Compound; System; Method; Remark; Segregation energy at the most stable site, relative to a substitutional site in bulk Ir (negative = favorable segregation) [eV]
O at the fcc Ir Σ5 (210)[001] symmetric tilt GB; solute concentration at the boundary of 1 atom/0.83 nm²; RPBE; the same calculation in r2SCAN missed its lab check; -1.24